{"formula": "boron monoselenide (BSe)", "sg": "P3̄m1", "xc": "RPA@r2SCAN", "ΔE (vs. R3̄m phase) [meV per atom]": 6.13}